Simulation summary

When a free-standing 2D crystal of NbMoReS6 (space group Cm) (2L) is calculated with r²SCAN+D3(BJ)-ATM (remark: doubtful), the VBM depth below vacuum is 5.52 eV.
Experiment gives PbTe (Fm-3m) an ionisation energy of 5 eV (photoemission threshold). When the (001) surface plane of rock-salt PbTe (film 19.3 angstroms in thickness) is calculated with rev-vdW-DF2, the VBM depth below vacuum is 4.76 eV.
Measurements on ZnS (phase not stated) find an ionisation energy of 7.5 eV. When the (11-20) surface plane of ZnS (space group R3m) (film 5.8 angstroms in thickness) is calculated with PBEsol+D3(BJ), the VBM depth below vacuum is 6.05 eV.
We ran WC on the (0001) surface plane of Al2S3 (space group R-3c) (film 5.4 angstroms in thickness) and found that its VBM depth below vacuum is 6.17 eV.
When the (11-20) surface plane of ferroelectric LiTaO3 (film 7.8 angstroms in thickness) is calculated with DFT (r2SCAN), the VBM depth below vacuum is 7.33 eV.
When the (10-10) surface plane of ScInGa2O6 (space group P-3m1) (film 11.5 angstroms in thickness) is calculated with PBE+rVV10L, the VBM depth below vacuum is 6.40 eV.
When the (11-20) surface of Na3LiS4 (space group P-6m2) (8.6 Å film) is calculated with DFT (LDA), the VBM depth below vacuum is 4.18 eV.
We ran HSE06@PBE on the (100) surface plane of ZrO2 (space group P4_2/nmc) (film 3.6 angstroms in thickness) and found that its VBM depth below vacuum is 7.27 eV.
When the (110) surface plane of TaP (space group I4_1md) (film 8.3 angstroms in thickness) is calculated with LAK, the VBM depth below vacuum is 3.99 eV.
We ran RPBE on the (10-10) surface plane of wurtzite BP (film 8.3 angstroms in thickness) and found that its VBM depth below vacuum is 5.08 eV.
When the (111) surface plane of vacancy-ordered double perovskite Rb2SnBr6 (film 12.3 angstroms in thickness) is calculated with PBE0@PBE, the VBM depth below vacuum is 7.59 eV.
Experiment gives MoO3 (Pnma) an ionisation energy of 9.5 eV. We ran PBE0@PBE on a free-standing 2D crystal of alpha-MoO3 (space group Pnma) (layer count 1) and found that its VBM depth below vacuum is 9.97 eV.